Within SevenNet-l3i5 (machine-learned potential), ordered Na$_{0.5}$Li$_{0.5}$TaO$_3$ (space group R3, no. 146) is found to have a ΔE$_f$ of -2.66 eV atom⁻¹.